Simulation summary

crystal, space group, system, theory, remark, result
La2(SeO3)3, "Pnma, no. 62", "substitutional Cl impurity at the O site, 4c lattice site at (0.16, 0.25, 0.07) in reduced coordinates", HSE06 hybrid DFT, -, (+/0) defect level above the top of the valence band 1.90 eV; (+/0) defect level below the bottom of the conduction band 3.15 eV; (0/−) defect level above the top of the valence band 2.67 eV; (0/−) defect level below the bottom of the conduction band 2.38 eV
MgCd4Se5, "I-4, no. 82", Cd vacancy defect, r2SCAN+rVV10 with HSE06 band edges, -, (−/2−) defect level above the top of the valence band 1.10 eV; (−/2−) defect level below the bottom of the conduction band 0.84 eV
Cu2O, "Pn-3m, no. 224", substitutional N impurity at the O site complexed with an O vacancy defect, HSE06 hybrid DFT, at or just beyond a band edge in HSE06, (+/0) defect level above the top of the valence band -0.05 eV; (+/0) defect level below the bottom of the conduction band 2.09 eV
cotunnite-type CaH2, Pnma, interstitial Cu, HSE06 hybrid DFT, -, (3+/2+) defect level above the top of the valence band 0.20 eV; (3+/2+) defect level below the bottom of the conduction band 3.85 eV; (2+/+) defect level above the top of the valence band 0.74 eV; (2+/+) defect level below the bottom of the conduction band 3.31 eV; (+/−) defect level above the top of the valence band 3.61 eV; (+/−) defect level below the bottom of the conduction band 0.45 eV
As2O5, "P41212, no. 92", "substitutional W impurity at the As site, at (0.1, 0.1, 0), Wyckoff 4a", HSE06 hybrid DFT, further charges may be stable, (+/0) defect level above the top of the valence band 3.06 eV; (+/0) defect level below the bottom of the conduction band 0.63 eV
β-ZrNBr, -, interstitial N, r2SCAN+rVV10 with HSE06 band edges, further charges may be stable, (+/−) defect level above the top of the valence band 1.01 eV; (+/−) defect level below the bottom of the conduction band 1.35 eV; (−/3−) defect level above the top of the valence band 2.08 eV; (−/3−) defect level below the bottom of the conduction band 0.29 eV
NbO2, "I41/a, no. 88", "substitutional F impurity at the O site, frac. coords [0.1, 0.4, 0.01], Wyckoff symbol 16f", DD-RSH-CAM, further charges may be stable, (+/0) defect level above the top of the valence band 1.22 eV; (+/0) defect level below the bottom of the conduction band 0.01 eV
W2MoSe6, "P-6m2, no. 187", W vacancy defect, r2SCAN+rVV10 with HSE06 band edges, -, (0/−) defect level above the top of the valence band 0.65 eV; (0/−) defect level below the bottom of the conduction band 0.88 eV; (−/2−) defect level above the top of the valence band 0.95 eV; (−/2−) defect level below the bottom of the conduction band 0.58 eV